Simulation summary

| crystal | space group | theory | average volume per atom [A^3/atom] |
|---|---|---|---|
| GdCuAl4 | Cmcm | r²SCAN | 17.5 |
| BaCd2 | Imma | r2SCAN+rVV10 | 31.0 |